| Crystal | Space group | System | Method | Remark | Result |
|---|---|---|---|---|---|
| Si-F bond cleavage in Si(SiH3)3-F (cluster model of halogen-etched Si) by aqueous OH⁻ | - | no further explicit waters, etchant at 1 mol/L, associative path | r2SCAN-D4/SMD//B3LYP-D4 | this method missed its lab check; with so few waters the separated reactants lie too high, so the etchant seems too reactive | ΔG‡(25 °C, largest rise from reactants or any earlier minimum) 31.5 kJ/mol; log10 of the pseudo-first-order Eyring rate constant per bond in s⁻¹ at 25 °C and 1 mol/L etchant 7.3 |
| 4H-SiC | - | complex formed by H in an interstitial position and a vacant Si site (H_{i}–Va_{Si}), 4H polytype, charge -1, spin 1, on the hexagonal site of Si, about C3v symmetry, nucleus: C with 4 Si at 1.88 to 1.90 Å, 2.97 Å from the atom with the most spin, mean of 6 alike | PBEsol on HSE06 geometries | - | ¹³C isotropic hyperfine parameter a_iso 5.73 MHz; dipolar part of the ¹³C hyperfine interaction, (A∥ − A_iso)/2 2.21 MHz; spin-up minus spin-down electron count in the atom's Voronoi cell 0.041 electrons |
| Si(100)-(2×1):F with one F on each dimer atom | - | etch step (*Si)SiF3 + H(g) → *Si• + SiHF3(g) (H• breaking the last Si-Si back bond; once the site has reacted with 2 F2), A = 1.18 nm² per surface cell | HSE06-D3(BJ)//r2SCAN+rVV10 with a ωB97M-V cluster correction | not checked against measurements | energy of adsorption before the reaction step (negative if bound) 0.03 eV; net reaction energy including product desorption, relative to the separated reactants -1.71 eV; final-state energy before desorption, relative to the separated reactants -2.13 eV; ΔE_des of the gaseous product 0.42 eV |
| I in place of one Si atom 0.6 Å below the Co/Si-terminated CoSi(100) surface | - | I relaxes off the site | rev-vdW-DF2 | - | Δz of I from the topmost clean-surface atoms (positive outward) 1.47 Å; I off-centering distance 2.18 Å; I–Co nearest-neighbour distance 2.59 Å; I–Si nearest-neighbour distance 2.87 Å; Bader effective charge of I -0.24 e; greatest distance moved by a host atom 0.12 Å |
| the reaction Ru(PhEt)(chd)* → Ru(chd)* + PhEt* on Ru(10-11) | - | PhEt: ethylbenzene, chd: 1,3-cyclohexadiene | harmonic transition-state theory on RPBE//rev-vdW-DF2 | the path may rise further; only an estimate, as no saddle converged | log10 of the forward rate constant in s⁻¹ at 200 °C 1.9; log10 of the forward rate constant in s⁻¹ at 300 °C 3.8; log10 of the forward rate constant in s⁻¹ at 400 °C 5.2; log10 of the site-normalized backward rate constant in s⁻¹ at unit coverages, 300 °C -14.3; log10 of the reactive sticking coefficient at 300 °C -14.1 |
| an adatom of Pt on free-standing monolayer 1T-PtSe2 | - | - | rev-vdW-DF2 | such values missed their lab check | transition level ε(+1/0) measured from the VBM 0.11 eV; transition level ε(+1/0) measured down from the CBM 1.19 eV; absolute (+1/0) transition level (vacuum level = 0) -5.75 eV; transition level ε(0/-1) measured from the VBM 1.39 eV; transition level ε(0/-1) measured down from the CBM -0.09 eV; absolute (0/-1) transition level (vacuum level = 0) -4.47 eV |
| cleavage of the Ti-N bond by aqueous F⁻ in the Ti(OH)3-NHTi(OH)3 cluster model of an oxidized Ti nitride surface | - | pathway with the entering group first bound to the metal, at 1 M etchant with 3 more explicit waters | ωB97M-V/C-PCM//B3LYP-D4 | this method missed its lab check; the metal has fewer neighbors than in many solids, so may react far more easily than its film; the metal may hold too few waters; ωB97M-V's barriers on metals are below measured ones; forms with a further bridge, which can be much lower, were left out | ΔG‡(25 °C, largest rise from reactants or any earlier minimum) 6.5 kJ/mol; log10 of the pseudo-first-order Eyring rate constant per bond in s⁻¹ at 25 °C and 1 mol/L etchant 11.6 |
| gas-phase dissociative electron attachment e⁻ + MgH(tBu) → MgH⁻ + tBu | - | - | B2GP-PLYP-D3(BJ)//ωB97X-D3(BJ) | not checked against measurements | thermodynamic energy threshold E_thr at 0 K 1.31 eV |
| amorphous In-Ga oxide (In:Ga = 1:1) | - | O atom (bonded to 3 Ga; 1.45 Å from the defect) at an O vacancy (charge +2; the missing O was bonded to 1 In and 2 Ga; nearest metals Ga at 1.7 Å, Ga at 1.8 Å, In at 2.1 Å, Ga at 3.0 Å and Ga at 3.2 Å) | DFT (r2SCAN) | not checked against measurements; a learned potential made the glass; without the cell's charged background, about 0.2 eV higher per unit of positive charge; with the core hole its sign may differ | initial-state chemical shift of the O 1s binding energy from its mean in the defect-free film 0.17 eV; initial-state ΔBE(O 1s) vs. the same atom without the defect 0.23 eV |
| InGaZnO4 | P2/m | vacancy of In, Ga and Zn ordered in rows, charge -2, spin 1/2, on the In site with 6 O at a mean 2.19 Å, about Cs symmetry, nucleus: Ga with 5 O at 1.87 to 2.19 Å, 3.7 Å from the atom with the most spin, mean of 2 alike | r2SCAN on HSE06 geometries | the isotropic part lacks core polarization; in a test radical the isotropic part was over 25% off the all-electron value | isotropic hyperfine parameter a(⁶⁹Ga) -6.38 MHz; b(⁶⁹Ga) (axial hf term, A∥ = a + 2b) 0.32 MHz |
| the gas-phase reaction CuCp(SMe2) → CuCp + Me2S | - | - | a collision-limit estimate on ωB97M(2)//PBE0-D3(BJ) | not checked against measurements | upper-bound log10 k(p→∞) at 200 °C, with k in s⁻¹ -2.7; upper-bound log10 k(p→∞) at 300 °C, with k in s⁻¹ 0.8; upper-bound log10 k(p→∞) at 400 °C, with k in s⁻¹ 3.3 |
| amorphous InGaZnO_x (In/Ga/Zn molar ratio 3/1/1) | - | Ga atom (bonded to 4 O at 1.81 to 1.93 Å), quenched, defect-free, sample ID 3 | DFT (r2SCAN) | such values missed their lab check; a learned potential made the glass | NQCC C_Q for Ga-71 -21.7 MHz; EFG asymmetry parameter η 0.63 |